DFT results

r2SCAN and HSE06 predicts that GdVO₄ [I4₁/a, tetragonal] has a static dielectric constant ε0 of 15.8.